Calculated properties

Formula & Space group & System & Theory & Remark & Result \\
\hline
GaAlP$_{2}$ (100) surface & #115 & slab thickness = 13.6 Å & SevenNet-0 (machine-learned potential) & - & surface energy per unit area 0.77 J m⁻² \\
SnSi5C6 & R3 & neutral C vacancy (site 3 of 4), 24-atom cell & PBE+D3 & doubtful & total spin moment m$_{s}$ of the cell 0.138 μ_B; largest local spin magnetic moment μ$_{spin}$ 0.048 μ_B \\
rocksalt hafnium mononitride (001) surface & #225 & slab thickness = 13.6 Å & GGA-PBEsol & - & N(E) within ~0.2 eV of E$_{F}$ 0.274 states/eV per atom \\
VSi3C4 & P3m1 & N substituting for C (site 4 of 4), 1 in 16 & GGA-PBE & - & N(E) within ~0.4 eV of E$_{F}$ 0.265 states/eV per atom; total spin moment m$_{s}$ of the cell 0.000 μ_B; largest local spin magnetic moment μ$_{spin}$ 0.000 μ_B \\